1. V₆PtIn (space group Pm3̄), neutral Pt-on-In antisite (Pt_{In}), cell size N_atoms = 32: vdW-DF DOS within ~0.4 eV of E_F 1.254 states/eV per atom